First-principles data

compound; space group; system; functional; remark; result
In₃PAsN; No. 44; -; DFT (PBEsol); -; Debye temperature from elastic constants 272.7 K
AlB; No. 166; -; DFT (r2SCAN); without LO-TO splitting; ω_max(Γ) 1019 cm⁻¹
V₄ZrHf₃Ge₄; No. 107; -; DFT (PBEsol); -; formation energy -0.7 eV atom⁻¹
Ga5Al3Sb4As4; Amm2; +3% uniaxial strain along [100]; DFT (PBEsol); doubtful: the gap is so narrow that the bands may be crossed or inverted; computed band gap 0.1 eV
CuSnGe; No. 216; -; HSE12s; -; computed band gap 0.0 eV
PdCsCl₃; No. 12; -; v2-sregTM; doubtful; effective mass of electrons 4.81 m₀
BaPb2SrO4; Cmmm; -; DFT (PBEsol); doubtful; effective mass of electrons 0.12 m₀
YMg5Pd3Zn3; Imm2; -; SOGGA; -; formation energy -0.4 eV atom⁻¹